Simulation summary

Ca2PbSn5 (#47); DFT-PBEsol; electronic density of states near the Fermi level (within about 0.2 eV) 0.367 states/eV per atom
TaNbN2 (#156); DFT-PBE; atomic volume 13.2 A^3/atom
NiAs-type MgTe (#194), +1% biaxial strain in the (10-10) plane; BLYP; hole conductivity effective mass (directional harmonic mean) 0.276 m_e; E_strained − E_unstrained 1.332 meV per atom; mean biaxial stress (tension positive) 0.748 GPa
NiAs-type NiTe (#194), -0.5% biaxial strain in the (0001) plane; DFT (LDA) (remark: doubtful); average Fermi velocity 4.830 10⁵ m/s